Simulation summary

Task: estimate the r²SCAN result for a (010) slab of Ni3AsS (~13 Å thick, indexed on the ordered crystal's axes, outermost S replaced by Se).
Answer: work function φ 4.72 eV

Q: What does HISS give for the (100) surface of ZrTe2 (space group C2/m) (9.5 Å film) (remark: doubtful: it includes the strain energy of another functional's geometry)?
A: The γ_surf is 0.42 J m-2.

Q: What does PET-OMAD-S (machine-learned potential) give for tetragonal Mg2SnSiAs4 (space group I-4, tetragonal)?
A: The ΔEf is -0.27 eV per atom.

Task: estimate the EAM (force field) result for orthorhombic W5Ta2Mo2 (space group Immm, orthorhombic).
Answer: bulk modulus 264 GPa

Task: estimate the r²SCAN result for C substituting for O (5-fold site) in YAlO3 (space group Pnma) (1 in 24).
Answer: net μ_spin per cell 2 μ_B and largest atomic spin magnetic moment 1.055 μ_B

Task: estimate the r²SCAN result for a neutral O vacancy (next to 1 Ge, 1 Hf and 1 Sn) in HfSnGe2O8 (space group C2/m) (36-atom cell, from the pure elements).
Answer: defect formation energy 4.49 eV

Q: What does HSE give for a (11-20) slab of TiMoC (thickness t ≈ 8 Å)?
A: The density of states N(E) averaged over approximately EF ± 0.2 eV is 0.469 states/eV per atom.

Task: estimate the DD-r²SCANH result for monoclinic CaYAgS3 (space group C2/m, monoclinic).
Answer: calculated widest band gap in the vicinity of the Fermi level 1.951 eV and calculated energy of the lowest unoccupied state relative to the highest occupied state 1.951 eV

Q: What does GGA-PBEsol give for Ga substituting for Au in Mg2PdAu4Zn (space group P4/mmm) (1 in 16) (remark: doubtful)?
A: The density of states N(E) averaged over approximately EF ± 0.4 eV is 0.290 states/eV per atom.

Q: What does BEEF-vdW give for orthorhombic Ba2MgPd4In3 (space group C222, orthorhombic)?
A: The density of states N(E) averaged over approximately EF ± 0.4 eV is 0.534 states/eV per atom.

Q: What does HSE give for Zr2AuGe2 (space group P4/mbm)?
A: The density of states N(E) averaged over approximately EF ± 0.4 eV is 0.314 states/eV per atom.

Q: What does DFT-LDA give for trigonal Mg2LaAs2 (space group P-3m1, trigonal) (remark: doubtful: it includes the strain energy of another functional's geometry)?
A: The ΔEf is -0.96 eV per atom.

Task: estimate the r²SCAN result for a (010)-oriented surface of monoclinic strontium disulfide (space group C2/c, monoclinic) (9.0 Å thin film).
Answer: calculated direct gap Eg,dir 1.800 eV

Task: estimate the r²SCAN+SOC result for gold replacing platinum (Au_Pt) in hexagonal PtPd3 (space group P-6m2, hexagonal) (with 11.1% gold).
Answer: density of states N(E) averaged over approximately EF ± 0.4 eV 1.595 states/eV per atom

Task: estimate the PET-MAD-S 1.6 (machine-learned potential) result for a (100)-oriented surface of monoclinic Sc5GeTe5 (space group C2/m, monoclinic) (6.0 Å thin film).
Answer: γ_surf 0.96 J m-2

Q: What does r²SCAN give for Ba8Au2P (space group C2/m)?
A: The ΔEf is -0.54 eV per atom.

Task: estimate the r²SCAN result for the (001) surface of CaNi4Sn6 (space group I-42m) (9.4 Å film).
Answer: calculated band gap 0.00 eV

Task: estimate the HSE result for Ga substituting for V in α-V2O5 (space group Pmmn) (1 in 8) (remark: doubtful: it relaxed to a cell whose proportions differ from the given one's by over 8%).
Answer: calculated widest band gap in the vicinity of the Fermi level 2.828 eV, calculated energy of the lowest unoccupied state relative to the highest occupied state 2.828 eV, net μ_spin per cell 2 μ_B and largest atomic spin magnetic moment 1.536 μ_B
As measured, V2O5 (Pmmn) has a band gap of 2.17 eV (n-type, bulk oxide).

Q: What does r²SCAN+D3(BJ) give for Zr2SSe3 (space group Pmn21)?
A: The hole effective mass (harmonic mean over directions) is 0.313 mₑ.

Q: What does HISS give for a (010)-oriented surface of orthorhombic Hf2TiIrO8 (space group Cmm2, orthorhombic) (10.1 Å thin film)?
A: The calculated band gap is 0.00 eV.

Task: estimate the HSE result for niobium replacing tungsten (Nb_W) (site 1 of 2) in trigonal W2TiMoTe8 (space group P3m1, trigonal) (1/6 substitution).
Answer: density of states N(E) averaged over approximately EF ± 0.4 eV 0.207 states/eV per atom

Q: What does GGA-PBEsol give for yttrium replacing niobium (Y_Nb) in B-niobium pentoxide (space group C2/c, monoclinic) (with 8.33% yttrium)?
A: The net μ_spin per cell is 1.942 μ_B and the largest atomic spin magnetic moment is 0.613 μ_B.

Q: What does HSE give for a (100)-oriented surface of tetragonal BaZnTiSe4 (space group P4/nbm, tetragonal) (4.1 Å thin film)?
A: The IP is 6.06 eV.

Q: What does optPBE-vdW give for Li substituting for Mg in MgCdS2 (space group P-4m2) (1 in 8)?
A: The calculated widest band gap in the vicinity of the Fermi level is 1.914 eV and the calculated energy of the lowest unoccupied state relative to the highest occupied state is 0.000 eV.

Task: estimate the GGA-PBEsol result for a (100)-oriented surface of tetragonal Rb2SrSnTe4 (space group I-42m, tetragonal) (13.0 Å thin film).
Answer: IP 5.20 eV

Task: estimate the optB86b-vdW result for Ge substituting for Sb (site 1 of 3) in In2Al2PSb3 (space group Pm) (1 in 12) (remark: doubtful: it includes the strain energy of another functional's geometry).
Answer: substitution energy 0.28 eV

Task: estimate the GGA-PBEsol result for Co substituting for Zn (site 2 of 3) in Ba2Zn4In3Sn (space group C222) (1 in 12) (remark: doubtful).
Answer: net μ_spin per cell 1.299 μ_B

Task: estimate the HSE result for triclinic Mg4SnGe3N8 (space group P1, triclinic).
Answer: ρ 4.648 g cm⁻³, average nearest-neighbor distance ⟨dNN⟩ 1.920 Å, unit cell dimension a 5.230 Å, b lattice parameter 5.593 Å, lattice constant c 6.667 Å and average distance d_avg from Ge to the 4 nearest atoms 1.866 Å

Task: estimate the vdW-DF2 result for a (010)-oriented surface of orthorhombic NiCu5 (space group Amm2, orthorhombic) (3.8 Å thin film).
Answer: work function φ 4.88 eV

Task: estimate the GGA-PBEsol result for monoclinic Ti2Fe3Pt4 (space group C2/m, monoclinic).
Answer: unit cell dimension a 8.517 Å, b lattice parameter 3.807 Å, lattice constant c 8.050 Å, ρ 13.96 g cm⁻³, average nearest-neighbor distance ⟨dNN⟩ 2.649 Å and β angle of the conventional unit cell 107.9 deg

Task: estimate the LAK result for tetragonal ordered Hf0.5Zr0.5Ag (space group P4mm, tetragonal) (remark: doubtful: it includes the strain energy of another functional's geometry).
Answer: ΔEf 0.01 eV per atom

Q: What does r²SCANh give for Mg4HgSeTe4 (space group I-4)?
A: The calculated band gap is 2.66 eV.